crystal & space group & case & functional & remark & isotropic HFCC for lanthanum-139 [MHz] & anisotropic ¹³⁹La hyperfine coupling constant b (A∥ = a + 2b) [MHz] \\
\hline
hexagonal La2O3 & P-3m1 & Cr on La's site, charge 0, spin 3/2, about Cs symmetry, nucleus: La with 7 O at 2.37 to 2.77 Å, 3.89 Å from the atom with the most spin, mean of 2 alike & DFT-HSE06 & hardly checked against measurements for such a metal; the isotropic part lacks core polarization & -1.28 & 0.18 \\